DFT results

GaMgRu (Pmmm) (+1.6% biaxial strain in the (100) plane) was studied in DFT-r2SCAN, where its longest Ru bond length in the first coordination shell equals 2.909 Å and its out-of-plane strain ε_⊥ for the (100) orientation equals -1.395 %.
Within DFT-HSE06, Ga2Ru (Fddd) (at 4.5 GPa) is found to have a longest Ru bond length in the first coordination shell of 2.715 Å and a ΔV/V_0 of -2.323 %.
NbRu2Ta2W (Cmmm) (+1.5% uniaxial strain along [001]) was studied in DFT-r2SCAN, where its longest Ru bond length in the first coordination shell equals 3.235 Å and its avg. transverse strain ε_T equals -0.499 %.